Computed values

Crystal & Space group & Case & Theory & Result \\
\hline
CsTa3O6(SeO3)2 & P-3m1, #164 & substitutional fluorine impurity at the oxygen site (F_O), 6i site, fractional coordinates 0.17, 0.83, 0.39, growth regime where this defect forms most readily & r²SCAN with HSE06 band edges & formation energy with Fermi level in mid gap -0.28 eV \\
K2PtCl6-type Rb2ZrCl6 & - & (331) face, outermost layer 2 Cl (out of RbCl3), subsurface RbCl (out of RbCl3) and Zr & r²SCAN+rVV10 & filled surface states above valence top 0.10 eV; tensile surface stress averaged over directions 0.0 N/m \\
chalcopyrite CdSnAs2 & - & native arsenic interstitial (As_i), at the defect's most favorable μ limit & r²SCAN+rVV10 with HSE06 band edges & formation energy with Fermi level in mid gap 2.03 eV \\
Ni2Pt & C2/m, #12 & (001) face, outermost layer half a plane of Ni, subsurface Pt & r2SCAN & outer atoms move out from slab middle (Ni) -0.32 Å \\
ordered Ge0.25Si0.75O2 & P3221, #154 & substitutional chlorine impurity at the oxygen site (Cl_O), 6c position, (x, y, z) = (0.06, 0.85, 0.56) & HSE06 & transition level above valence band (+1/0) 4.37 eV; transition level below conduction band (+1/0) 2.60 eV; transition level above valence band (0/-1) 4.65 eV; transition level below conduction band (0/-1) 2.32 eV \\
orthorhombic YCrO3 & - & (121) face, outermost layer O, subsurface 3 O & r²SCAN+U & filled surface states above valence top 0.48 eV; empty surface states below conduction bottom 0.48 eV; tensile surface stress averaged over directions 1.5 N/m \\
YCu7O12 & Im-3, #204 & (100) face, outermost layer 2 O, subsurface 2 O and 4 Cu & r2SCAN & work function 6.6 eV \\
Mg3BN3 & P63/mmc, #194 & magnesium vacancy (V_Mg), 4f site at (1/3, 2/3, 0.12), at the chemical potential limit minimizing the defect formation energy & r²SCAN with HSE06 band edges & formation energy with Fermi level at valence band top (charge 0) 4.54 eV; formation energy with Fermi level at valence band top (charge -1) 4.93 eV; formation energy with Fermi level at valence band top (charge -2) 6.62 eV \\